{"formula": "bare (111)-oriented silver surface", "case": "ordered monolayer of the thiol C11H22S (R-SH → RS* + ½ H2, R = undec-10-enyl), 4.63 molecules per nm², 1 per cell", "xc": "r2SCAN+rVV10 on rev-vdW-DF2 geometries", "remark": "this kind of calculation missed its lab check; without the metal adatoms that real thiolates bind; such changes were mostly too negative", "Φ_coated − Φ_uncoated [eV]": -0.12}
{"formula": "CH3CHOH on Mo(110) in the presence of preadsorbed Cp (2.3 × 10¹⁴ cm⁻²)", "case": "1.75 nm² cell", "xc": "optB88-vdW//rev-vdW-DF2", "remark": "the same calculation in rev-vdW-DF2 missed its lab check on clean surfaces", "E_form (ref. CH4(g), H2O(g), H2(g)) [eV]": 1.10}
{"formula": "solid C16H36N2O2Sb2 (SMILES CC(C)(C)[O][Sb]12=[Sb]([O]C(C)(C)C)([N]1C(C)(C)C)[N]2C(C)(C)C)", "case": "molecular crystal, space group P21/c, 2 formula units per primitive cell", "xc": "r2SCAN-D4//rev-vdW-DF2", "remark": "the same calculation in rev-vdW-DF2 missed its lab check on differences between like compounds", "static sublimation energy without vibrational contributions [kJ mol⁻¹]": 112.3, "enthalpy of sublimation at 298 K [kJ mol⁻¹]": 109.3, "change in D4 dispersion energy on sublimation (static, gas minus crystal) [kJ mol⁻¹]": 82.5}
{"formula": "Pca2₁ HfO2 with 6.25% La on cation sites, compensated by vacancies on 1.56% of O sites", "case": "clamped to the polar phase's (001) plane at +3% biaxial strain, in its own lowest orientation, one quasi-random Hf30La2O63 cell", "xc": "HSE06 on r2SCAN+rVV10 geometries", "remark": "not checked against measurements", "highest occupied energy level vs. that of the ferroelectric Pca2_1 film, aligned on the anions [eV]": -0.02, "anion-aligned conduction band edge, with the polar Pca21 film's conduction band edge as zero [eV]": 0.10}
{"formula": "wurtzite GaN", "sg": "P63mc", "case": "As on N's site next to Zn on Ga's site, charge 0, spin 1/2, about Cs symmetry, nucleus: N with 3 Ga at 1.92 to 1.93 Å and 1 Zn at 1.96 Å, 3.27 Å from the atom with the most spin", "xc": "r2SCAN on HSE06 geometries", "remark": "in a test radical the isotropic part was over 25% off the all-electron value", "isotropic hyperfine parameter A_iso of ¹⁴N [MHz]": 8.11, "axial part b of the ¹⁴N hyperfine interaction (A∥ = a_iso + 2b) [MHz]": 3.80}
{"formula": "bare AlN(10-10) surface", "case": "ordered monolayer of the phosphonic acid C11H26NO3P (R-PO(OH)2 → RPO3H* + H*, R = 11-aminoundecyl, H* on a surface anion), 3.24 molecules per nm², 1 per cell", "xc": "rev-vdW-DF2", "remark": "this kind of calculation missed its lab check; protons moved, so the layer isn't quite the equation's product", "film thickness from the topmost atom of the uncoated substrate to the topmost atom of the monolayer, ignoring hydrogen [Å]": 12.0}
{"formula": "cubic ordered Ga0.25Al0.75P", "sg": "P-43m", "case": "iodine substitutional on phosphorus, an ordered alloy", "xc": "r2SCAN with HSE06 band edges", "ZPL energy for hole capture by the 0 charge state [eV]": 1.69, "relaxation energy for hole capture in charge state 0 [eV]": 0.24, "average phonon energy ⟨ħω⟩ for hole trapping at a defect of charge 0 [meV]": 34, "classical barrier ΔE_b for non-radiative hole capture in the 0 charge state [eV]": 2.15, "emission FWHM at room temperature for hole capture in charge state 0 [eV]": 0.28}
{"formula": "a shorted capacitor of polar (Pca21) Hf0.5Zr0.5O2 (001) between O-ended IrO2(100) electrodes", "case": "8 cation planes thick, ordered alloy, rutile IrO2 strained to fit the film, abrupt single-domain model, polarization counted from cubic fluorite, with 1/2 O added for each outermost cation at its top interface, polarized toward the top interface", "xc": "RPBE on r2SCAN+rVV10 geometries", "remark": "not checked against measurements; an electrode reconstructed; the reference film became distorted at an interface", "ΔΦ_Bn (top interface, vs. stoichiometric interface) [eV]": 2.48}
{"formula": "anatase TiO2:Sn (I41/amd) with Sn_Ti on 1.56% of Ti sites, 4.6×10²⁰ cm⁻³", "case": "periodic array of neutral dopants, at the undoped r2SCAN lattice, no spin-orbit coupling", "xc": "DFT (r2SCAN)", "remark": "the same calculation in HSE06 missed its lab check", "theoretical Δ(E_C − E_V) on doping for the host-like band edges [eV]": 0.028}
{"formula": "Mo–I bond cleavage in adsorbed MoI, leaving Mo* and I*, on Mo5Si3(110) with Si termination", "xc": "RPBE//rev-vdW-DF2", "remark": "this method puts whole depositions too far uphill", "reaction energy at infinite separation of the adsorbed species [eV]": 0.54}
{"formula": "hydroxylated α-Al2O3(0001), with 15.3 bridging OH per nm²", "case": "band of the antisymmetric Al-O stretch of OH bonded to three Al (mixed with the skeletal bend at Al bonded to six O; one mode per cell) at the reacting site after the step O-SiMe3* + AlMe3 → O-AlMe2* + SiMe4 (earlier: SiMe3(NMe2) binds at O-H and loses NMe2 as HNMe2), 1.4 nm² cell", "xc": "rev-vdW-DF2", "remark": "not checked against measurements; the product may have lower forms; less sure, as it couples to atoms that were held", "I_IR per cell (E ⊥ surface) [km/mol]": 13}
{"formula": "beta-gallium oxide", "case": "chlorine–calcium complex (Cl_O–Ca_Ga), charge +2, spin 1, on the Ga site with 4 O at a mean 1.84 Å and the O site with 3 Ga at a mean 1.91 Å, about C1 symmetry", "xc": "DD-PBE0 on HSE06 geometries", "total spin population on the Ca atoms [electrons]": 0.01, "total spin population on the Cl atoms [electrons]": 0.01, "total spin population on the Ga atoms [electrons]": -0.04, "total spin population on the O atoms [electrons]": 2.03}
{"formula": "alpha-quartz silica", "sg": "P3221", "case": "vacancy–sulfur complex (v_O–S_O), charge +1, spin 1/2, about C1 symmetry, nucleus: O with 2 Si at 1.61 Å, 1.61 Å from the atom with the most spin", "xc": "r2SCAN on HSE06 geometries", "remark": "this charge is never the stable one; in a test radical the isotropic part was over 25% off the all-electron value", "¹⁷O isotropic hyperfine coupling constant [MHz]": -55.2, "A_dip(¹⁷O) (A∥ = A_iso + 2A_dip) [MHz]": -8.17}
{"formula": "tetragonal hafnium oxide", "sg": "P42/nmc", "case": "nickel substitutional on hafnium", "xc": "DD-RSH-CAM", "remark": "less sure for a partly filled d or f shell; this method missed its lab check", "(2-/4-) charge transition level above the VBM [eV]": 6.64, "(2-/4-) charge transition level below the CBM [eV]": 0.70}
{"formula": "B on Si's site near the interface of pseudomorphic Si0.75Ge0.25 on Si(001)", "case": "2.0 Å into the Si from interface 1, at a site bonded to 4 Si", "xc": "HISS", "remark": "one site in one model; shallow levels aren't counted", "thermodynamically stable charge state for all Fermi levels in the Si0.75Ge0.25 gap [e]": -1}
{"formula": "Ti2AlN", "sg": "P63/mmc", "case": "Bi on Ti's site", "xc": "DFT (r2SCAN)", "QTAIM atomic charge q(Bi) [e]": -1.15, "magnetic moment on the Bi atom [μ_B]": 0, "relaxation volume [Å3]": 12.4, "nearest Bi–Al separation [Å]": 2.67, "nearest Bi–N separation [Å]": 2.92, "nearest Bi–Ti separation [Å]": 3.12}
{"formula": "c-silicon", "case": "sodium–zinc complex (Na_i–Zn_Si), net spin 1 μB at charge 0 and 0 μB at charge -1", "xc": "DFT (r2SCAN)", "remark": "less sure for a partly filled level; depends on the cell's size; such energies were too low in their lab check", "vertical transition energy for radiative electron capture, initial charge state 0 [eV]": 0.59, "E_abs for electron photoemission to the conduction band from q = -1 (vertical) [eV]": 0.65, "vertical emission energy for radiative hole capture at charge state -1 [eV]": 0.12, "vertical hole photoionization energy of the defect in charge state 0 [eV]": 0.19}
{"formula": "AlH2I adsorbed on Al-terminated NiAl(100)", "xc": "r2SCAN+rVV10//rev-vdW-DF2", "remark": "the same calculation in rev-vdW-DF2 missed its lab check", "ΔE_ads (negative for stable adsorption) [eV]": -3.17, "formation energy relative to Al(s), HI(g) and H2(g) [eV]": -3.16}
{"formula": "the transition state for diffusion of F into the Co/Si-terminated CoSi(100) surface", "case": "the most weakly bound atom of an adsorbed layer of 5.1 F atoms/nm² (4 per cell), with the others left on the surface, between its most stable site up to 2.15 Å deep and that 2.15 to 4.3 Å deep", "xc": "rev-vdW-DF2", "remark": "the saddle leads to a state with a displaced host atom", "F height above the topmost atoms of the clean surface [Å]": -3.57, "F–Si NN distance [Å]": 1.75, "F–Co NN distance [Å]": 2.08, "d(F–F) to the nearest other atom of the adlayer [Å]": 6.13, "AIM atomic charge q_F [e]": -0.91}
{"formula": "amorphous In-Ga-Zn oxide (In:Ga:Zn = 5:1:6)", "case": "O atom (bonded to 1 Ga and 2 Zn; 2.77 Å from the defect) at an O vacancy with one H 2.6 Å away (charge -1; as H on metal; the missing O was bonded to 2 In and 2 Zn; the metals nearest to the vacant site are In at 1.6 Å, In at 1.9 Å, Zn at 2.6 Å, Zn at 2.7 Å and Zn at 2.9 Å)", "xc": "DFT (r2SCAN)", "remark": "such values missed their lab check; a learned potential made the glass; it may ionize in a larger cell; metals trap two of the electrons, and in HSE06 such forms are almost never as stable as charge +1", "¹⁷O C_Q [MHz]": 3.60, "quadrupole asymmetry parameter η": 0.65}
{"formula": "pre-reaction adduct in the vapor-phase ligand substitution Ta(CH3)3Cl2 + SiH3N(CH3)2 → Ta(N(CH3)2)(CH3)2Cl2 + SiH3CH3", "case": "singlet", "xc": "r2SCAN-D4//ωB97X-D3(BJ)", "remark": "not checked against measurements", "H − H(separated reactants) at 298 K [kJ mol⁻¹]": -7.9}
{"formula": "aqueous-phase H2O + SiF3-SiF3 step cleaving the Si-Si bond (cluster representation of silicon)", "case": "3 further explicit waters, in pure water, associative path", "xc": "ωB97M-V/SMD//B3LYP-D4", "remark": "this method missed its lab check", "gas-phase electronic component of the free-energy barrier at 25 °C [kJ mol⁻¹]": 42.5, "continuum solvation term of the activation Gibbs energy ΔG‡ at 25 °C [kJ mol⁻¹]": 14.5, "ZPE correction to the activation free energy at 25 °C [kJ mol⁻¹]": -5.4, "thermal enthalpy part of the Gibbs energy barrier at 25 °C [kJ mol⁻¹]": -0.5, "−TΔS contribution to ΔG‡ at 25 °C [kJ mol⁻¹]": -1.5}
{"formula": "(001)-oriented anatase TiO2 after surface hydroxylation (4.7 × 10¹⁴ terminal OH groups/cm²)", "case": "surface O atom (bonded to Ti; accepting 2 H bonds from O; 0.2 Å below the adsorbate-free surface's top heavy atom) beside reacted 1,3-dimethylimidazol-2-ylidene (turned into C5H9N2 (with H from the slab, with no bond to the surface)), coverage 0.78 per nm²", "xc": "HSE06 ΔSCF on r2SCAN+rVV10 geometries", "remark": "the real surface's full reconstruction is left out; other products may be lower", "E_B(O 1s) (adsorbate-free surface E_vac = 0, calibrated to one experimental line) [eV]": 535.08, "E_B(O 1s) − E_B(substrate O 1s) [eV]": -0.67}
{"formula": "amorphous Ga-Zn oxide (Ga:Zn = 1:2)", "case": "Zn atom (bonded to 4 O; 3.65 Å from the defect) at interstitial H (charge +1; as a hydroxyl; nearest metals Ga at 2.4 Å, Zn at 2.5 Å, Zn at 2.6 Å, Zn at 2.8 Å and Ga at 2.9 Å)", "xc": "DFT (r2SCAN)", "remark": "such values missed their lab check; a learned potential made the glass; includes a lasting rearrangement of the glass", "⁶⁷Zn quadrupolar coupling constant C_Q [MHz]": -21.9, "quadrupole asymmetry parameter η": 0.41}